Simulation summary

Na4K2I5Cl (C2/m) by HSE06 → average volume per atom 35.8 Å^3/atom
Al6Cu3Ni2Co (Pm) by r2SCAN → average volume per atom 12.2 Å^3/atom